Computed values

| Crystal | Case | Theory | Remark | Minimum Ni–Al bond length [Å] | Longest Ni–Al bond length [Å] | Smallest bond length d(Ni–Ni) [Å] | Longest Ni–Ni bond length [Å] | Surface–adsorbate Ni–Si bond length [Å] |
|---|---|---|---|---|---|---|---|---|
| bare NiAl(110) | surface Ni atom (bonded to 6 Al and 4 Ni, and to Si of the adsorbate; 0.1 Å below the adsorbate-free surface's top heavy atom) beside reacted SiCl4 (split into Cl3Si (on Al and Ni) and Cl (on Al and Ni)), coverage 1.08 per nm² | r2SCAN+rVV10 | other products may be lower | 2.42 | 2.50 | 2.80 | 2.97 | 2.18 |